Relaxed structures from a DFT study of the gas-phase oxidative addition Ru(chd)(CO)2 + HF → RuH(chd)F(CO)2; chd: 1,3-cyclohexadiene

They can include metastable forms and fragments. Learned potentials proposed many of the starting structures.

A free molecule (8 C, 1 F, 9 H, 2 O and 1 Ru atoms, singlet), relaxed in ωB97X-D3(BJ):
21
pbc="F F F"
Ru -0.573 -0.711 -1.441
C 0.257 -0.974 0.875
H 0.181 -2.062 0.95
C -0.539 -0.168 1.818
H -1.246 -0.687 2.47
C -0.393 1.164 1.866
H -0.999 1.749 2.567
C 0.51 1.911 0.924
H 0.946 2.786 1.432
H -0.119 2.301 0.106
C 1.626 1.046 0.316
H 2.506 1.026 0.988
H 1.955 1.489 -0.633
C 1.241 -0.402 0.114
H 1.958 -1.049 -0.406
C -0.553 -2.558 -1.412
O -0.519 -3.707 -1.406
C -1.737 -0.706 -2.917
O -2.47 -0.704 -3.788
F -0.178 1.187 -1.812
H -1.853 -0.932 -0.611

A free molecule (8 C, 1 F, 9 H, 2 O and 1 Ru atoms, singlet), relaxed in ωB97X-D3(BJ):
21
pbc="F F F"
Ru 1.627 -0.594 -0.6
C 0.421 -0.212 1.393
H 1.262 -0.568 1.997
C -0.892 -0.881 1.514
H -0.969 -1.752 2.17
C -1.957 -0.43 0.836
H -2.919 -0.945 0.924
C -1.851 0.728 -0.125
H -1.691 0.321 -1.14
H -2.805 1.274 -0.173
C -0.713 1.69 0.236
H -0.467 2.337 -0.62
H -1.04 2.366 1.05
C 0.521 0.999 0.755
H 1.437 1.585 0.872
C 2.761 -1.199 -1.99
O 3.426 -1.52 -2.857
C 0.2 -1.535 -1.321
O -0.661 -2.152 -1.762
F 3.154 0.029 0.468
H 1.157 0.458 -1.625
